Na4 S4 Sn1 in P4̄2₁c, #114; r2SCAN; G-modulus 12.0 GPa; E 31.1 GPa; negative ratio of transverse to axial strain 0.30; ρ 2.64 g/cm³; K 25.1 GPa; universal elastic anisotropy index 0.71 [lab value: density 2.64 g/cm³ (tetragonal)]
Cd1 Cl8 Co2 K1 in P1̄, #2; HSE06; magnitude of the largest Co magnetic moment within atomic spheres 2.72 μB; magnitude of the largest Cl magnetic moment within atomic spheres 0.21 μB
Cl8 Ge3 Sr1 in Cm, #8; r2SCAN+rVV10; formation energy per atom -1.3 eV/atom
C6H4IN3 in P21/c; r2SCAN+rVV10; formation energy per atom 0.2 eV/atom
Rb3NaAg2H6 in P-3m1; r2SCAN shifted to the HSE06 gap; ordinary-ray index of refraction at a wavelength of 589 nm 1.85; refractive index for 589 nm light polarised parallel to the c-axis 1.80
PdRuO4 in P21/c; r2SCAN; formation energy per atom -0.9 eV/atom
Ba5Sb2O2 in C2/m; r2SCAN+rVV10; hole eff. mass (c direction) 0.80 m_0; b-axis hole mass m_h,b 5.2 m_0; hole effective mass along a* 7.0 m_0
Gd1 K3 P2 in Ibam, #72; r2SCAN+rVV10; average spin moment per Gd atom including induced moments 7 μB
Fe1 Hf2 Nb1 in P4/mmm, #123; r2SCAN (remark: metallic, and in good metals electrons carry most of the heat); bulk/shear modulus ratio 2.42; longitudinal acoustic velocity 4.28 km s⁻¹; shear sound velocity 2.21 km s⁻¹; average acoustic velocity 2.47 km s⁻¹; T_D 282 K; κ_min 0.71 W/m·K
NiAs-type CrTe; r2SCAN; interband imaginary permittivity ε″ at 3 eV 4.3; interband imaginary permittivity ε″ at 5 eV 7.2
Y2PdTe3 in Pnma; r2SCAN+rVV10; electron density-of-states effective mass 0.96 m_0; N_C (300 K) 2.4e+19 cm⁻³; energy separation to the next conduction band 0.00 eV; valence-band hole effective mass 0.53 m_0; m_h* (DOS) 1.1 m_0; effective density of states in the valence band at 300 K 3.1e+19 cm⁻³
Ba2 Fe1 O4 in Pnma, #62; r2SCAN+U shifted to the HSE06 gap; zero-frequency electronic refractive index 2.05; ε_∞ 4.22; index of refraction at 589 nm 2.21; double refraction at long wavelengths 0.132; double refraction for 589 nm light 0.231; absorption threshold for vertical transitions at α = 1 μm⁻¹ 2.49 eV